Calculated properties

ZnCdSeTe (I2<sub>1</sub>2<sub>1</sub>2<sub>1</sub>), substitutional mercury impurity at the zinc site (HgZn), 1 in 8 by r2SCAN meta-GGA → ΔE<sub>sub</sub> 1.00 eV
Nb<sub>3</sub>Ta<sub>3</sub>AsP<sub>5</sub> (P1), substitutional hafnium impurity at the tantalum site (HfTa) (next to 4 As and 2 P), 1 in 12 by PET-MAD-S 1.6 (machine-learned potential) → ΔE<sub>sub</sub> -0.72 eV